Q: What does EV93 give for Ca4Au2SbP (P2/m) (on the lattice of Ca4Au2AsP)?
A: The mean density of states in a window of roughly ±0.2 eV centred on EF is 0.178 states/eV per atom.

Task: estimate the DFT-PBEsol result for Zr6NiGa2 (P-62m) (at 2 GPa).
Answer: mean density of states in a window of roughly ±0.2 eV centred on EF 1.085 states/eV per atom

Q: What does hybrid DFT (HSE06) give for Nb6Ga2C (P4/mmm, no. 123)?
A: The mean density of states in a window of roughly ±0.2 eV centred on EF is 0.435 states/eV per atom.

Task: estimate the DFT-PBEsol result for V4AlSnC2 (P-6m2, no. 187).
Answer: mean density of states in a window of roughly ±0.2 eV centred on EF 0.581 states/eV per atom, Hill-averaged shear modulus GH 118.0 GPa, Young's modulus E in the Hill approximation 289.9 GPa, stiffness matrix element C11 327.8 GPa, stiffness matrix element C12 91.75 GPa and stiffness matrix element C13 113.5 GPa

Task: estimate the DFT (r2SCAN) result for Sr2RhGa (R3m, no. 160).
Answer: mean density of states in a window of roughly ±0.2 eV centred on EF 0.674 states/eV per atom, intraband plasma frequency ωp (isotropic average) 3.780 eV, ωp (basal plane) 4.151 eV, Drude plasma frequency for light polarized along c 2.900 eV, ⟨ρλ⟩ (orientational average) 19.10 10⁻¹⁶ Ω m² and in-plane ρ0 × λ (⊥ c) 16.77 10⁻¹⁶ Ω m²

Q: What does DFT-PBEsol give for TaVMoRh (F-43m)?
A: The mean density of states in a window of roughly ±0.2 eV centred on EF is 1.172 states/eV per atom, the average band velocity magnitude at EF is 2.591 10⁵ m/s, the Hill-averaged shear modulus GH is 96.69 GPa, the Young's modulus E in the Hill approximation is 256.8 GPa, the stiffness matrix element C11 is 388.9 GPa and the stiffness matrix element C12 is 178.6 GPa.

Q: What does DFT-PBEsol give for LaScGa2 (P4/mmm, no. 123)?
A: The mean density of states in a window of roughly ±0.2 eV centred on EF is 0.605 states/eV per atom, the average band velocity magnitude at EF is 3.654 10⁵ m/s, the Hill-averaged shear modulus GH is 35.63 GPa, the Young's modulus E in the Hill approximation is 91.46 GPa, the stiffness matrix element C11 is 87.33 GPa and the stiffness matrix element C12 is 64.31 GPa.

Task: estimate the vdW-DF-cx result for ZrCuGa (F-43m).
Answer: mean density of states in a window of roughly ±0.2 eV centred on EF 0.070 states/eV per atom

Q: What does HISS give for Ba2Y2LiAg3 (I4mm, no. 107) (-1.5% uniaxial strain along [001])?
A: The mean density of states in a window of roughly ±0.2 eV centred on EF is 0.745 states/eV per atom, the strain energy is 1.011 meV per atom and the uniaxial tensile stress (negative in compression) is -0.818 GPa.

Task: estimate the DFT-PBEsol result for Be4ZrTi (Immm) (+1% biaxial strain in the (001) plane).
Answer: mean density of states in a window of roughly ±0.2 eV centred on EF 0.564 states/eV per atom, strain energy 2.150 meV per atom and mean in-plane stress (negative in compression) 2.669 GPa

Task: estimate the DFT (LDA) result for AuPd (I41/amd, no. 141).
Answer: mean density of states in a window of roughly ±0.2 eV centred on EF 0.818 states/eV per atom

Task: estimate the TM result for AlPt2Zn2Ga2 (R-3m, no. 166) (on the lattice of MgPt2Zn2Ga2).
Answer: mean density of states in a window of roughly ±0.2 eV centred on EF 0.329 states/eV per atom

Q: What does DFT (r2SCAN) give for MgZrPdAg (F-43m)?
A: The mean density of states in a window of roughly ±0.2 eV centred on EF is 0.731 states/eV per atom, the average band velocity magnitude at EF is 4.289 10⁵ m/s, the Hill-averaged shear modulus GH is 33.04 GPa, the Young's modulus E in the Hill approximation is 90.51 GPa, the stiffness matrix element C11 is 146.2 GPa and the stiffness matrix element C12 is 100.4 GPa.

Q: What does hybrid DFT (HSE06) give for Nb2Fe (P-3m1, no. 164) (remark: doubtful: a missing or small moment may come from starting with too little spin, or none)?
A: The mean density of states in a window of roughly ±0.2 eV centred on EF is 0.352 states/eV per atom.

Task: estimate the optB88-vdW+SOC result for MnNiAl (P4/nmm, no. 129).
Answer: mean density of states in a window of roughly ±0.2 eV centred on EF 0.857 states/eV per atom

Task: estimate the hybrid DFT (HSE06) result for zinc-blende cobalt mononitride (at 9 GPa).
Answer: mean density of states in a window of roughly ±0.2 eV centred on EF 0.571 states/eV per atom and average band velocity magnitude at EF 6.022 10⁵ m/s

Q: What does HSE12s+SOC give for Ti4InSiN2 (P-6m2, no. 187)?
A: The mean density of states in a window of roughly ±0.2 eV centred on EF is 0.398 states/eV per atom.

Task: estimate the DFT-PBEsol result for CaCuO2 (P4/mmm, no. 123) (+1% biaxial strain in the (100) plane).
Answer: mean density of states in a window of roughly ±0.2 eV centred on EF 0.177 states/eV per atom, average band velocity magnitude at EF 6.677 10⁵ m/s, strain energy 1.419 meV per atom and mean in-plane stress (negative in compression) 2.257 GPa

Q: What does hybrid DFT (HSE06) give for orthorhombic platinum silicide (Pnma, no. 62)?
A: The mean density of states in a window of roughly ±0.2 eV centred on EF is 0.169 states/eV per atom.

Task: estimate the OFR2 result for RuPb2 (I4/mcm, no. 140) (at 6 GPa).
Answer: mean density of states in a window of roughly ±0.2 eV centred on EF 0.798 states/eV per atom

Task: estimate the HSE12s result for SrCuSn2Si (I4mm, no. 107) (on the lattice of SrPtSn2Si).
Answer: mean density of states in a window of roughly ±0.2 eV centred on EF 0.213 states/eV per atom

Q: What does DFT-PBEsol give for Zr2CoSi2 (C2/m, no. 12) (-1% uniaxial strain along [100])?
A: The mean density of states in a window of roughly ±0.2 eV centred on EF is 0.694 states/eV per atom, the strain energy is 0.978 meV per atom and the uniaxial tensile stress (negative in compression) is -2.197 GPa.

Q: What does r2SCAN+rVV10 give for MgAl3O (Pm-3m, no. 221)?
A: The mean density of states in a window of roughly ±0.2 eV centred on EF is 0.792 states/eV per atom.

Q: What does mBEEF give for CoB (cobalt monoboride) (P63/mmc, no. 194) (on the lattice of IrB)?
A: The mean density of states in a window of roughly ±0.2 eV centred on EF is 0.786 states/eV per atom, the average band velocity magnitude at EF is 2.910 10⁵ m/s, the spin polarization near EF is -3.31 % and the max. atomic spin moment ms is 0.963 Bohr magnetons.

Task: estimate the r2SCAN+D3(BJ) result for SiGe4C (P3m1, no. 156) (at 1.5 GPa).
Answer: mean density of states in a window of roughly ±0.2 eV centred on EF 0.070 states/eV per atom

Task: estimate the WC result for Ni3S (Cmcm, no. 63) (+1.5% biaxial strain in the (001) plane).
Answer: mean density of states in a window of roughly ±0.2 eV centred on EF 1.010 states/eV per atom

Task: estimate the DFT (r2SCAN) result for ZnPdAu6 (I4/mmm, no. 139) (remark: doubtful).
Answer: mean density of states in a window of roughly ±0.2 eV centred on EF 0.298 states/eV per atom

Task: estimate the DFT (r2SCAN) result for Au3AgZn4 (R-3m) (at 5 GPa).
Answer: mean density of states in a window of roughly ±0.2 eV centred on EF 0.224 states/eV per atom

Q: What does rev-vdW-DF2 give for WPt3 (P63/mmc, no. 194)?
A: The mean density of states in a window of roughly ±0.2 eV centred on EF is 0.607 states/eV per atom.

Task: estimate the DFT-PBEsol result for L12 TiAl3 (Pm-3m).
Answer: mean density of states in a window of roughly ±0.2 eV centred on EF 0.600 states/eV per atom, average band velocity magnitude at EF 5.050 10⁵ m/s, Hill-averaged shear modulus GH 74.72 GPa, Young's modulus E in the Hill approximation 183.4 GPa, stiffness matrix element C11 196.7 GPa and stiffness matrix element C12 69.83 GPa
Experimentally, TiAl3 (tI8, I4/mmm) has a shear modulus of 93 GPa (polycrystal, average of single-crystal constants). Experimentally, TiAl3 (I4/mmm) has a Young's modulus of 220 GPa (nanoindentation).

Q: What does optB88-vdW give for HfNi2Si2 (I4/mmm, no. 139)?
A: The mean density of states in a window of roughly ±0.2 eV centred on EF is 0.518 states/eV per atom.

Task: estimate the hybrid DFT (HSE06) result for BaLaCu2Bi2 (P-3m1).
Answer: mean density of states in a window of roughly ±0.2 eV centred on EF 0.460 states/eV per atom, Hill-averaged shear modulus GH 30.28 GPa, Young's modulus E in the Hill approximation 75.78 GPa, stiffness matrix element C11 103.4 GPa, stiffness matrix element C12 31.70 GPa and stiffness matrix element C13 32.37 GPa